reaction of HF with GeH$_{2}$(OH)–SnH$_{3}$ (model compound for GeSn) that cleaves the Ge–Sn linkage in aqueous solution, 3 further explicit waters, etchant at 1 mol/L, associative path / PBE0-D3(BJ)/SMD//B3LYP-D4 (remark: this method missed its lab check) / largest free energy barrier at 25 °C measured from the reactants or any preceding minimum 112.3 kJ mol⁻¹ / lg(k/s⁻¹) per bond from Eyring theory at 25 °C and c(etchant) = 1 mol/L -6.9
the aqueous cleavage of the Ti-O bond of Ti(OH)3-OTi(OH)3 (a cluster model of TiO2) by acid hydrolysis with H3O⁺, 3 further explicit waters, etchant at 1 mol/L, hydrolysis / r2SCAN-D4/SMD//B3LYP-D4 (remark: this method missed its lab check; the metal has fewer neighbors than in many solids, so may react far more easily than its film; the metal may hold too few waters; ωB97M-V's barriers on metals are below measured ones; forms with a further bridge, which can be much lower, were left out) / largest free energy barrier at 25 °C measured from the reactants or any preceding minimum 38.1 kJ mol⁻¹ / lg(k/s⁻¹) per bond from Eyring theory at 25 °C and c(etchant) = 1 mol/L 6.1
aqueous Si-O bond rupture in the Si(NH$_{2}$)$_{3}$-OSiH$_{3}$ cluster model of Si oxynitride with HF as the etching species, 3 further explicit waters, etchant at 1 mol/L, associative path / r2SCAN-D4/SMD//B3LYP-D4 (remark: this method missed its lab check; probably overstates the barrier, as another protonated group would leave first) / Gibbs free energy barrier at 25 °C (largest rise from the reactants or any preceding minimum, including off-path minima) 75.6 kJ mol⁻¹ / lg(k/s⁻¹) per bond from Eyring theory at 25 °C and c(etchant) = 1 mol/L -0.5
hydrolysis in liquid water of the Si–C linkage of a SiF$_{3}$-CH$_{3}$ cluster representing a low-dielectric-constant organosilicate, 4 further explicit waters, in pure water, associative path / ωB97M-V/C-PCM//B3LYP-D4 (remark: this method missed its lab check) / largest free energy barrier at 25 °C measured from the reactants or any preceding minimum 159.7 kJ mol⁻¹ / log10(k$_{Eyring}$/s⁻¹) per bond at 25 °C in pure water -15.2
aqueous-phase Si–H bond breaking induced by the OH⁻ ion in the Si native-oxide model cluster Si(OSiH$_{3}$)$_{3}$–H, 3 further explicit waters, etchant at 1 mol/L, associative path / DLPNO-CCSD(T)/CBS//B3LYP-D4 plus ωB97M-V/SMD solvation (remark: this method missed its lab check) / largest free energy barrier at 25 °C measured from the reactants or any preceding minimum 58.9 kJ mol⁻¹ / lg(k/s⁻¹) per bond from Eyring theory at 25 °C and c(etchant) = 1 mol/L 2.5
Si–N bond cleavage in the silicon nitride cluster model Si(NH$_{2}$)$_{3}$-N(SiH$_{3}$)$_{2}$ by HF with acetic acid in aqueous solution, 3 further explicit waters, etchant at 1 mol/L, its parts already together, an alternative to the lowest path found, associative path / ωB97M-V/SMD//B3LYP-D4 (remark: this method missed its lab check; ωB97M-V's Si-N barriers are far below those from measured etch rates) / largest free energy barrier at 25 °C measured from the reactants or any preceding minimum 93.3 kJ mol⁻¹
reaction in water in which H$_{2}$O$_{2}$, acting with NH$_{3}$, oxidizes the Si–Ge bond of SiH$_{2}$(GeH$_{3}$)-GeH$_{3}$ (a molecular model of SiGe), 3 further explicit waters, etchant at 1 mol/L, its parts already together, multistep oxidation / PBE0-D3(BJ)/SMD//B3LYP-D4 (remark: this method missed its lab check; ωB97M-V's barriers for Ge and SiGe are far above those from measured etch rates) / largest free energy barrier at 25 °C measured from the reactants or any preceding minimum 81.2 kJ mol⁻¹ / log10 of the Eyring rate constant per bond (s⁻¹) at 25 °C and 1 M preassociated etchant -1.4
Ta-O hydrolysis step in acidic wet etching of Ta$_{2}$O$_{5}$ (modeled by the TaO(OH)$_{2}$-OTaO(OH)$_{2}$ cluster) with aqueous H$_{3}$O⁺, no further explicit waters, etchant at 1 mol/L, hydrolysis / ωB97M-V/C-PCM//B3LYP-D4 (remark: this method missed its lab check; the metal has fewer neighbors than in many solids, so may react far more easily than its film; the metal may hold too few waters; with so few waters the separated reactants lie too high, so the etchant seems too reactive; ωB97M-V's barriers on metals are below measured ones; forms with a further bridge, which can be much lower, were left out) / largest free energy barrier at 25 °C measured from the reactants or any preceding minimum 108.5 kJ mol⁻¹ / lg(k/s⁻¹) per bond from Eyring theory at 25 °C and c(etchant) = 1 mol/L -6.2